First-principles data

RuH(PF3)3(ads) → Ru(PF3)3(ads) + H(ads) on the Ru(0001) surface was studied in optB88-vdW//rev-vdW-DF2 (remark: the same calculation in rev-vdW-DF2 missed its lab check), where its activation barrier from the adsorbed reactant equals 0.12 eV. Within optB88-vdW//rev-vdW-DF2, MoO2Br(ads) → MoOBr(ads) + O(ads) on the Mo(110) surface (remark: the same calculation in rev-vdW-DF2 missed its lab check; the saddle has no imaginary mode on a rigid slab; the saddle is mainly another motion than the bond's breaking) is found to have an activation barrier from the adsorbed reactant of 0.32 eV. the reaction BHF* → BH* + F* on Ir(111) was studied in rev-vdW-DF2 (remark: this method missed its lab check; only an estimate, as no saddle converged), where its activation barrier from the adsorbed reactant equals 0.89 eV.